DFT results

Ga at a substitutional site paired with a Co interstitial defect in Si-I (charge 0, spin 1, about C3v symmetry, nucleus: Si with 4 Si at 2.36 to 2.39 Å and 1 Co at 2.75 Å, 2.75 Å from the atom with the most spin, mean of 3 alike) was studied in DFT-HSE06 (remark: the isotropic part lacks core polarization), where its ²⁹Si principal hyperfine coupling constant (smallest in magnitude) equals -7.97 MHz, its middle principal silicon-29 HFC value by magnitude equals -9.13 MHz and its largest-magnitude principal component of A(²⁹Si) equals -10.4 MHz.